Simulation summary

With r2SCAN on PBEsol geometries, we obtain for anti-site disordering in RuAl (space group Pm3̄m) (S = 0.91, where S = 1 is full order and S = 0 a random alloy, magnetic moments started ferromagnetic) (remark: this functional tends to overestimate metals' moments) an electronic density of states at the Fermi energy, N(E_F) of 0.65 states/(eV atom) and a per-atom energy increase over the pristine crystal of 0.046 eV atom⁻¹.
With LAK ΔSCF on r2SCAN geometries, we obtain for an O atom (neighbours Zn at 1.97 Å (which has 4 O), Zn at 1.97 Å (4 O), Zn at 2.03 Å (5 O), In at 2.26 Å (6 O); 3.99 Å from the defect) at an O vacancy holding one H (charge -1; as H on metal; the missing O was bonded to 4 In; nearest metals In at 1.5 Å, In at 2.1 Å, In at 2.2 Å, In at 2.5 Å and Zn at 3.7 Å) in amorphous In-Ga-Zn oxide (In:Ga:Zn = 5:1:6) (remark: not checked against measurements; a learned potential made the glass; it may ionize in a larger cell; metals trap two of the electrons, and in HSE06 such forms are almost never as stable as charge +1; without the cell's charged background, about 0.2 eV higher per unit of positive charge) a ΔE_B(O 1s) with respect to the pristine-film O average of -0.21 eV.
Calculations on the removal of one surface atom as Ta(g) on Ta(110) surface carrying 13.0 adsorbed oxygen atoms per nm², with no termination before adsorption (lateral cell area of 0.92 nm²) with RPBE//r2SCAN+rVV10 (remark: not checked against measurements; an upper bound) yield an energy of removal at the most favourable site found, using surface ligands where any are needed of 7.43 eV.
Calculations on a zero-bias MIM junction of FE ZrO₂(111) (Pca2_1) with Ru(0001) on both sides (8 cation monolayers, misfit taken up by straining the hcp Ru, atomically abrupt interfaces, no domain walls, polarization referred to the cubic fluorite structure) with LDA on r2SCAN+rVV10 geometries (remark: not checked against measurements) yield an out-of-plane electric field E_film (negative if opposed to the polarization P) of 1.1 MV/cm.
With ωB97M-V/C-PCM//B3LYP-D4, we obtain for aqueous H₂O₂ oxidation of Si–H in Si(OSiH₃)₂(SiH₃)-H with NH₃ present, a native-oxide-on-silicon cluster model (stepwise oxidation mechanism, with 3 additional explicit waters, etchant as a preformed complex at 1 M) (remark: this method missed its lab check; probably too high, as this functional overestimates saddles with a long O-O bond) a Gibbs free energy of TS2 (H–O formation, Si–H and O–O cleavage, H transfer) relative to the separated reactants at 25 °C of 89.4 kJ/mol.
With r2SCAN meta-GGA, we obtain for C hopping between interstitial positions in Mo₃Si (space group Pm3̄n) (remark: not checked against measurements) a migration barrier for 3D diffusion without ZPE correction of 0.38 eV and a zero-point-corrected energy barrier to three-dimensional migration of 0.36 eV.
With PBEsol on r2SCAN geometries, we obtain for vacancy-mediated Mn diffusion in V₂AlC (space group P6₃/mmc) (Al-site substitutional–vacancy pair, vacancy also on the Al site) (remark: the same calculation in r2SCAN missed its lab check) a Q at fixed vacancy concentration of 1.01 eV.
With HISS + one-dimensional multiphonon theory with HSE06 coupling, we obtain for the point defect Os_Ti in rutile (TiO₂) (N↑ − N↓ equivalent to 1 μB at q = -1 and 0 μB at q = -2) (remark: the spin is unsure; a lower electronic state was found; depends on the cell's size; other routes probably dominate; such values missed their lab check badly, and real capture can be far faster) an electron capture cross section by direct multiphonon emission at 300 K for the defect in charge state -1 of 3e-18 cm².
With rev-vdW-DF2//r2SCAN+rVV10, we obtain for a neutral Pb atom on Ge's site in clean Ge(001) 2×1 (1.28 nm² slab cell) (remark: r2SCAN+rVV10 missed its lab check) a ΔE_seg (L9 → L1, surface layer), <0 favourable of -1.17 eV, an E_seg, 9th → 2nd layer (negative if favorable) of -0.51 eV, a third-layer segregation energy between the dimer rows, referenced to the ninth layer, negative if favourable of -0.30 eV, an E_seg(9→4), inter-row site, negative = favourable of -0.18 eV and a segregation energy to the 6th atomic layer from the 9th (negative = energetically favored) of -0.06 eV.
With HSE06 ΔSCF on r2SCAN+rVV10 geometries, we obtain for a surface O atom (bonded to O and 4 La; 2.2 Å below the adsorbate-free surface's top heavy atom) beside reacted F2 (split into 2 × F (on La)) on pristine (0001) facet of hexagonal-phase La₂O₃ (coverage 0.83 × 10¹⁴ cm⁻²) (remark: its lab check passed, but had no case like this; the substrate's O line converged slowly; other products may be lower; a little less sure, as it converged slowly) an E_B(O 1s) − E_B(substrate O 1s) of 3.16 eV.
With CCSD(T)//ωB97X-D3(BJ), we obtain for gaseous YCl2(NEtMe) (name: dichloro(ethylmethylamido)yttrium) (remark: not checked against measurements) a vertical ionization potential of 8.57 eV, an adiabatic ionization energy (rearranged cation) of 7.81 eV, an electron affinity (vertical) of 0.88 eV, an adiabatic electron affinity E_ea of 1.07 eV and a vertical photodetachment energy of the anion of 1.25 eV.
Calculations on an H atom (neighbours Zn at 1.65 Å (which has 3 O), Ga at 1.80 Å (4 O); nearest O at 2.48 and 2.53 Å) at an O vacancy with one H 4.0 Å away (charge +1; as H on metal; the missing O was bonded to 1 In and 2 Zn; the metals nearest to the vacant site are Zn at 1.8 Å, In at 2.2 Å, Zn at 2.3 Å, In at 2.8 Å and Ga at 3.1 Å) in amorphous InGaZnO₄ cooled from the melt at 270 K/ps with LAK on r2SCAN geometries (remark: such values missed their lab check, which had only other elements; a learned potential made the glass; includes a lasting rearrangement of the glass) yield a ²H quadrupolar coupling constant (C_Q) of 0.072 MHz and an electric-field-gradient (EFG) asymmetry η of 0.15.
With LAK on r2SCAN geometries, we obtain for In₂O₃ (Ia-3) doped with bromine to 9.5×10²⁰ cm⁻³ (2.08% of the oxygen sites) (neutral dopants in a periodic supercell, undoped r2SCAN lattice parameters, without SOC) (remark: not checked against measurements) a calculated band gap of the pristine host of 1.913 eV.
With DD-r2SCAN, we obtain for Cr on C's site in C (space group Fd-3m) (net spin 2 μB at charge 0 and 1 μB at charge -1) a mass-weighted displacement ΔQ between charge states 0 and -1 of 0.18 amu^½ Å and a largest atom displacement on changing charge state, 0/-1 of 0.01 Å.
Calculations on a free-standing (001) film of 6 cation layers cut from polar orthorhombic (Pca21) Hf0.5Zr0.5O2 (polar axis c, Hf and Zr in alternate planes, 1×2 cell, with 2 × (OH⁻ added on the positive face and H⁺ added on the negative face), doped with 1 Ce for Hf per 53 Å² cell, dopants in the outermost cation layer at the polarization's negative face) with r2SCAN on r2SCAN+rVV10 geometries (remark: the same calculation in r2SCAN+rVV10 missed its lab check) yield a segregation energy of Ce from the film's middle, negative if favorable of -0.970 eV per Ce.
Calculations on the intermediate in the aqueous cleavage of the Si-O bond of Si(OH)2-O in the ring Si(OH)2O(SiH2O) (a cluster model of strained SiO2) by HF with H3PO4 (3 further explicit waters, etchant at 1 mol/L, its parts already together, associative path; at this point: adduct) with B3LYP-D4/C-PCM yield a length of the Si–O bond to the leaving group of 1.911 Å, a new Si–F bond length of 1.671 Å and a ∠(new ligand–central atom–leaving group) of 175 °.